First-principles data

According to r²SCAN with semicore states, an O atom (bonded to 2 In and 2 Zn at 1.97 to 2.27 Å) in amorphous In-Zn-O with In:Zn = 1:2 (defect-free, quenched sample 3) (remark: such values missed their lab check; a learned potential made the glass; the sign means little, as η is near 1) has a quadrupole coupling C_Q of ¹⁷O of 2.18 MHz. At the LAK on r²SCAN geometries level, an O atom (bonded to 2 Ga and 1 Zn; 2.84 Å from the defect) at an O vacancy (charge 0; the missing O was bonded to 1 In, 1 Ga and 1 Zn; nearest metals Ga at 1.7 Å, In at 1.8 Å, Zn at 1.9 Å, Ga at 3.7 Å and In at 4.0 Å) in non-crystalline In–Ga–Zn oxide with [In]:[Ga]:[Zn] = 1:2:1 (remark: such values missed their lab check; a learned potential made the glass) shows a quadrupole coupling C_Q of ¹⁷O of -5.86 MHz. At the HSE06 on r²SCAN geometries level, an O atom (bonded to 4 Zn; 3.76 Å from the defect) at an O vacancy holding one H (charge -1; as H on metal; the missing O was bonded to 1 In and 3 Zn; nearest metals In at 1.7 Å, Zn at 1.9 Å, Zn at 2.0 Å, Zn at 2.2 Å and Zn at 3.1 Å) in amorphous In-Zn-O with In:Zn = 1:3 (remark: such values missed their lab check; a learned potential made the glass; it may ionize in a larger cell; metals trap two of the electrons, and in HSE06 such forms are almost never as stable as charge +1) shows a quadrupole coupling C_Q of ¹⁷O of 3.91 MHz. According to r2SCAN, an O atom (bonded to 4 Ga; 3.01 Å from the defect) at an O vacancy (charge 0; the missing O was bonded to 3 Ga; nearest metals Ga at 1.6 Å, Ga at 1.7 Å, Ga at 2.1 Å, Zn at 2.8 Å and Ga at 3.0 Å) in amorphous Ga-Zn-O with Ga:Zn = 5:1 (remark: such values missed their lab check; a learned potential made the glass) has a quadrupole coupling C_Q of ¹⁷O of -1.91 MHz and a field-gradient asymmetry η of 0.59.